Calculations on Ge1 S2 Sc3 (space group Immm) with DFT-r2SCAN yield a total magnetic moment per atom of 0.00 μB/atom.

With r²SCAN+rVV10, we obtain for Ag2 Ge1 Hg1 Te4 (space group I-4) a total magnetic moment per atom of 0.00 μB/atom.

With DFT-r2SCAN, we obtain for Ga1 Mn2 Pt5 (space group Cmmm) a total magnetic moment per atom of 1.16 μB/atom.

With DFT-r2SCAN, we obtain for HfZr3O8 (space group I-42m) a total magnetic moment per atom of 0.00 μB/atom.

With r²SCAN+rVV10, we obtain for Ca2 P2 S6 (space group P21/c) a total magnetic moment per atom of 0.00 μB/atom.

With DFT-r2SCAN, we obtain for alpha-zinc diphosphide a total magnetic moment per atom of 0.00 μB/atom.

Calculations on Cs1 H3 Li2 O3 (space group P21/m) with DFT-HSE06 yield a total magnetic moment per atom of 0.00 μB/atom.

Calculations on ordered MgGe0.5Si0.5N2 (space group Pmn21) with DFT-HSE06 yield a total magnetic moment per atom of 0.00 μB/atom.